Computed values

- GaAl₂As₂P (Cm, #8), under uniaxial strain of +3.6% in the [100] direction: PET-OMAD-S (machine-learned potential) energy relative to the unstrained structure 10.24 meV/atom, uniaxial tensile stress (negative in compression) 4.147 GPa
- HfZrW3Ti3Si8 (Pmm2), +2.4% biaxial strain in the (001) plane, other dimensions held: PBE (remark: doubtful) energy relative to the unstrained structure 21.02 meV/atom
- γ-TiCu (P4/nmm, #129), -1% (100) biaxial strain: PET-OMat-S (machine-learned potential) energy relative to the unstrained structure 1.102 meV/atom, ⟨σ∥⟩ (tension positive) -1.308 GPa
- GeSi2 (I-4m2), +1% biaxial strain in the (001) plane: LDA energy relative to the unstrained structure 1.969 meV/atom, ⟨σ∥⟩ (tension positive) 1.548 GPa
- LiBeAs (P4/nmm), +2.25% biaxial strain in the (110) plane: PBE energy relative to the unstrained structure 2.856 meV/atom, ⟨σ∥⟩ (tension positive) 1.374 GPa
- SnSe (tin(II) selenide), 2D sheet, +2.4% equibiaxial in-plane strain: LDA energy relative to the unstrained structure 10.26 meV/atom, average in-plane stress σ2D (+ tensile, − compressive) 1.421 N/m
- ZrSn₃S₈ (R3̄m, #166), +0.75% (0001) biaxial strain: PET-OMat-S+D3(BJ) (machine-learned potential) energy relative to the unstrained structure 0.800 meV/atom, ⟨σ∥⟩ (tension positive) 0.739 GPa
- Pb₂FeNbO₆ (P4/mmm, #123), +1.2% (001) biaxial strain: CHGNet 0.3.0 (machine-learned potential) (remark: not the ground state) energy relative to the unstrained structure 3.002 meV/atom, ⟨σ∥⟩ (tension positive) 2.828 GPa